* monoclinic ZrS$_3$(001) with a cubic Nb$_3$Al$_2$C(110) overlayer: r2SCAN+rVV10 shortest film–substrate distance 2.25 Å, interface dipole -0.42 eV
* Ge/Si0.25Ge0.75 on Si0.125Ge0.875(001): HSE06 + SOC CBO (Si$_{0.25}$Ge$_{0.75}$ − Ge) -0.056 eV, VBO (Ge − Si$_{0.25}$Ge$_{0.75}$) 0.206 eV, calculated bandgap of Ge 0.707 eV, calculated bandgap of Si$_{0.25}$Ge$_{0.75}$ 0.857 eV